First-principles data

Calculations on ordered BaHg0.5Zn0.5O2 (P4/mmm) (+1% biaxial strain in the (001) plane) with DFT-PBE (remark: without LO-TO splitting) yield a highest optical phonon frequency at Γ of 586 cm^-1.